Computed values

DFT (r2SCAN) run on Ca5YZn6 (Cmmm) finished: shortest Y–Zn distance = 3.06 angstrom, shortest Ca–Zn distance = 3.10 angstrom
r2SCAN+U run on MgCo4P12O36 (P1) finished: shortest P–O distance = 1.47 angstrom, shortest Co–O distance = 1.95 angstrom, shortest Mg–O distance = 2.05 angstrom
DFT (r2SCAN) run on V3Al2 (C2/c) finished: closest V–V contact distance = 2.54 angstrom, shortest V–Al distance = 2.59 angstrom
r2SCAN+rVV10 run on Ba7SrAu3 (Cm) finished: shortest Sr–Au distance = 3.15 angstrom, shortest Ba–Au distance = 3.22 angstrom
r2SCAN+rVV10 run on EuGe3I8 (P3m1) finished: shortest Ge–I distance = 3.02 angstrom, shortest Eu–I distance = 3.18 angstrom
DFT (r2SCAN) run on BaPdAgSn2 (P4/nmm) finished: shortest Pd–Sn distance = 2.71 angstrom, shortest Ag–Sn distance = 2.84 angstrom, shortest Ba–Sn distance = 3.62 angstrom
DFT (r2SCAN) run on ZrRh3B (Pm-3m) finished: shortest Rh–B distance = 2.06 angstrom, shortest Zr–Rh distance = 2.91 angstrom
DFT (r2SCAN) run on V6RuRh (Cmmm) finished: shortest V–Ru distance = 2.56 angstrom, closest V–V contact distance = 2.57 angstrom, shortest V–Rh distance = 2.58 angstrom
DFT (r2SCAN) run on Ca2RhIr4B4 (Fmmm) finished: shortest Ir–B distance = 2.11 angstrom, shortest Rh–B distance = 2.16 angstrom, shortest Ca–B distance = 3.02 angstrom
DFT (r2SCAN) run on Sr2PdCu3Sn4 (P-4m2) finished: shortest Cu–Sn distance = 2.61 angstrom, shortest Pd–Sn distance = 2.65 angstrom, shortest Sr–Pd distance = 3.46 angstrom
DFT (r2SCAN) run on Ba6Y2Ga4O15 (P2/c) finished: shortest Ga–O distance = 1.81 angstrom, shortest Y–O distance = 2.21 angstrom, shortest Ba–O distance = 2.51 angstrom
r2SCAN+rVV10 run on Ca3Y3MgTe8 (R-3m) finished: shortest Mg–Te distance = 3.03 angstrom, shortest Y–Te distance = 3.07 angstrom, shortest Ca–Te distance = 3.12 angstrom
DFT (r2SCAN) run on MgHfNi2Bi2 (I-42d) finished: shortest Hf–Ni distance = 2.62 angstrom, shortest Ni–Bi distance = 2.66 angstrom, shortest Mg–Ni distance = 2.75 angstrom
r2SCAN+rVV10 run on CrV2Se2S4 (Pc) finished: shortest V–S distance = 2.35 angstrom, shortest Cr–Se distance = 2.44 angstrom
DFT (r2SCAN) run on AgPuO4 (Cmmm) finished: shortest Pu–O distance = 1.82 angstrom, shortest Ag–O distance = 2.12 angstrom
DFT (r2SCAN) run on HfTi2Pd (P4mm) finished: shortest Ti–Pd distance = 2.75 angstrom, closest Ti–Ti contact distance = 2.81 angstrom, shortest Hf–Pd distance = 2.86 angstrom